DFT results

| crystal | space group | functional | ε2 at 3 eV excluding the intraband (Drude) term | ε2 at 5 eV excluding the intraband (Drude) term |
|---|---|---|---|---|
| LaZn | Pnma, #62 | r2SCAN | 7.0 | 5.5 |
| La₆Mg₂ON | Fm3̄m, #225 | r2SCAN+rVV10 | 5.5 | 3.9 |